Calculated properties

Cd<sub>3</sub>Sc<sub>3</sub>As<sub>3</sub>SeS<sub>2</sub> (space group Cm) was studied in r2SCAN, where its maximum phonon frequency at Γ (simulation cell) equals 330.2 cm⁻¹ and its ΔH<sub>mix</sub> relative to CdScAsS (R3m) and CdScAsSe (R3m) equals -0.075 meV atom⁻¹. Ba2LaTaO6 (space group R-3) (-3% biaxial strain in the (0001) plane) was studied in r2SCAN+D3(BJ)-ATM, where its calculated band-gap energy equals 4.15 eV.